{"compound": "triclinic C8H16N2O8S2", "space_group": "P-1", "system": "under 6 GPa pressure", "method": "DD-RSH-CAM", "calculated smallest direct gap [eV]": 6.234}
{"compound": "Hf2TaS2Se4", "space_group": "P3m1", "method": "LAK", "density of states within about 0.2 eV of the Fermi level [states/eV per atom]": 0.293}
{"compound": "tetragonal CaRhO", "space_group": "P42/mmc", "system": "fixed CaRhN cell", "method": "LDA", "calculated band gap [eV]": 0.00}
{"compound": "cubic Cu6SnO8", "space_group": "Fm-3m", "method": "PBEsol", "density of states within about 0.4 eV of the Fermi level [states/eV per atom]": 0.438}
{"compound": "trigonal PtIr2Si2", "space_group": "P-3m1", "method": "r2SCAN", "volume [Å³ per atom]": 14.6}
{"compound": "BaZn2Si2O7", "space_group": "Cmcm", "system": "+4.5% shear strain between [100] and [001]", "method": "HSE06", "onset of strong absorption (10 per μm) [eV]": 6.849, "reflectance at 589 nm [%]": 6.035, "refractive index at 589 nm": 1.651, "extinction coefficient at 589 nm": 0.000, "refractive index at 193 nm": 1.898, "extinction coefficient at 193 nm": 0.102}
{"compound": "ScZrNi4Al2", "space_group": "P-6m2", "method": "HSEsol", "elastic constant C33 [GPa]": 211.4, "elastic constant C44 [GPa]": 43.01, "Poisson's ratio (Hill average)": 0.353, "longitudinal speed of sound in a polycrystal [km/s]": 5.867, "transverse speed of sound in a polycrystal [km/s]": 2.799, "elastic Debye temperature [K]": 388.5}
{"compound": "orthorhombic CuAg5", "space_group": "Cmmm", "method": "PBEsol", "density of states within about 0.2 eV of the Fermi level [states/eV per atom]": 0.284}
{"compound": "Ti6Al2PN", "space_group": "C2/m", "method": "r2SCAN", "density of states within about 0.2 eV of the Fermi level [states/eV per atom]": 0.632}
{"compound": "rhombohedral ordered Ga0.6Al0.4P0.8Sb0.2", "space_group": "R3m", "method": "optPBE-vdW", "energy of formation [eV per atom]": -0.44}
{"compound": "hexagonal RbScTe2", "space_group": "P63/mmc", "method": "PBEsol", "remark": "without LO-TO splitting", "top optical phonon [cm⁻¹]": 243}
{"compound": "tetragonal Mg4PtCu3", "space_group": "P4/mmm", "method": "r2SCAN-L", "density of states within about 0.2 eV of the Fermi level [states/eV per atom]": 0.307}
{"compound": "monoclinic In2Te5", "space_group": "C2/m", "method": "HSE06", "remark": "doubtful: it includes the strain energy of another functional's geometry", "energy of formation [eV per atom]": -0.07, "experimental value": "In2Te5 (phase not stated): formation enthalpy -175.3 kJ/mol (298.15 K)"}
{"compound": "monoclinic La2Ni2O5", "space_group": "C2/c", "system": "under 2 GPa pressure", "method": "r2SCAN", "largest spin moment on one atom [μB]": 1.585}
{"compound": "tetragonal Y2Zn2Tl", "space_group": "P4/mbm", "method": "r2SCAN+rVV10", "remark": "doubtful", "density of states within about 0.2 eV of the Fermi level [states/eV per atom]": 0.584}
{"compound": "rhombohedral Fe2BiNbO6", "space_group": "R3", "method": "mBJ", "largest spin moment on one atom [μB]": 3.702}
{"compound": "Sr2Ag2PSb", "space_group": "P-6m2", "method": "PBEsol", "elastic constant C33 [GPa]": 63.18, "elastic constant C44 [GPa]": 28.81, "Poisson's ratio (Hill average)": 0.252, "longitudinal speed of sound in a polycrystal [km/s]": 4.031, "transverse speed of sound in a polycrystal [km/s]": 2.320, "elastic Debye temperature [K]": 262.0}
{"compound": "Ni8N", "space_group": "Fm-3m", "system": "+1.5% uniaxial strain along [001]", "method": "PBEsol", "calculated band gap [eV]": 0.00}
{"compound": "PuCl3", "system": "sheet", "method": "PBEsol+U", "electron affinity [eV]": 4.22}
{"compound": "cubic CrNi2In", "space_group": "Pm-3m", "system": "fixed CrNi2Al cell", "method": "PBEsol+DMFT", "largest lasting moment of a d shell in the paramagnet [μB]": 2.807, "largest instantaneous moment of a d shell [μB]": 3.214}
{"compound": "trigonal Ti2SnZrS8", "space_group": "P3m1", "method": "r2SCAN+rVV10", "calculated band gap [eV]": 0.54}
{"compound": "tetragonal La2Pd2Cd", "space_group": "P4/mbm", "method": "HSE06", "calculated band gap [eV]": 0.00}
{"compound": "Fe5Co2Ni", "space_group": "I4/mmm", "system": "+2% biaxial strain in the (001) plane", "method": "EAM (force field)", "volume [Å³ per atom]": 11.6}
{"compound": "rhombohedral Li4NCl", "space_group": "R-3m", "system": "(10-10)-plane biaxial strain: -1.5%", "method": "PBEsol", "energy relative to the unstrained cell [meV/atom]": 2.041, "mean in-plane stress, positive in tension [GPa]": -1.474}
{"compound": "hexagonal Sr2NiCu", "space_group": "P63/mmc", "method": "vdW-DF2", "density of states within about 0.2 eV of the Fermi level [states/eV per atom]": 0.784}
{"compound": "cubic VPd3", "space_group": "Pm-3m", "system": "(001)-plane biaxial strain: +0.5%", "method": "WC", "density of states within about 0.2 eV of the Fermi level [states/eV per atom]": 1.213, "spin polarisation near the Fermi level [%]": 88.11, "largest spin moment on one atom [μB]": 1.357}
{"compound": "HfFeGe", "space_group": "P63/mmc", "method": "RPA@PBEsol", "remark": "doubtful: it includes the strain energy of another functional's geometry", "energy of formation [eV per atom]": -0.38}
{"compound": "tetragonal Hf2FeNi9", "space_group": "P4/mmm", "method": "PBEsol+DMFT", "largest lasting moment of a d shell in the paramagnet [μB]": 2.732, "largest instantaneous moment of a d shell [μB]": 2.892}
{"compound": "titanite-type CaGe2O5", "space_group": "C2/c", "system": "under 4 GPa pressure", "method": "PBEsol", "onset of strong absorption (10 per μm) [eV]": 4.552, "reflectance at 589 nm [%]": 11.69, "refractive index at 589 nm": 2.039, "extinction coefficient at 589 nm": 0.000, "refractive index at 193 nm": 2.354, "extinction coefficient at 193 nm": 0.553}
{"compound": "tetragonal MgTl2Se4", "space_group": "P-42m", "method": "r2SCAN", "mean electron mass [electron masses]": 0.10}
{"compound": "tetragonal TiRuIr2", "space_group": "P4/mmm", "method": "LDA", "density of states within about 0.2 eV of the Fermi level [states/eV per atom]": 1.055, "mean Fermi velocity [10⁵ m/s]": 4.096}
{"compound": "TiTaS2Se2", "space_group": "C2/m", "method": "HSE06+D3(BJ)", "remark": "doubtful: it includes the strain energy of another functional's geometry", "energy of formation [eV per atom]": -1.22}